Simulation summary

- hydrogenated amorphous silicon carbon nitride (SiCN:H) with 39 at.% H (model composition Si36N22C28H54), reaction Si-C + HCl → Si-Cl + H-C of one molecule with one Si-C bond, one typical site, d(Si–C) = 1.85 Å, ∠Si–C–X = 106°, 110° and 116° to this bond, attacked Si coordination 1 H + 1 N + 2 C, leaving C coordination 1 H + 3 Si: rev-vdW-DF2 on r2SCAN+rVV10 geometries (remark: not checked against measurements; the glass is a bond-switching model) insertion energy of the intact molecule from the gas phase to a site beside the bond in the empty glass -0.17 eV